Computed values

An In atom (neighbours O at 2.14, 2.15, 2.18, 2.25 and 2.31 Å; nearest metal Ga at 3.13 Å; 2.06 Å from the defect) at an O vacancy with one H 2.1 Å away (charge 0; as H on metal; the missing O was bonded to 2 In and 1 Zn; the metals nearest to the vacant site are In at 2.1 Å, In at 2.1 Å, Zn at 2.4 Å, Zn at 3.6 Å and Zn at 3.6 Å) in low-density a-InGaZnO4 (ρ = 5.53 g/cm³) was studied in r2SCAN (remark: a learned potential made the glass; the structure isn't a minimum in HSE06; it may ionize in a larger cell; this form is never the stable one in HSE06), where its net s spin on the atom (in its PAW sphere) equals 0.046 electrons, its net p spin on the atom (in its PAW sphere) equals 0.030 electrons and its net d spin on the atom (in its PAW sphere) equals 0.005 electrons.